formula & symmetry & method & remark & result \\
\hline
FeSi$_2$ & #225 & PBEsol+DMFT & - & largest screened d-shell local moment in the paramagnetic phase 0.290 Bohr magnetons; maximum instantaneous local moment of a d shell 1.602 Bohr magnetons; quasiparticle mass enhancement 1.334 \\
FePb2 & I4/mcm & HSE06 & doubtful & average volume per atom 23.6 A^3/atom \\
Ca2TaNO3 & Cmcm & PBEsol & - & Debye temperature from elastic constants 506.4 K \\
La$_2$PtPdP$_2$ & #187 & r2SCAN & - & DOS within ~0.2 eV of E$_F$ 0.285 states/eV per atom \\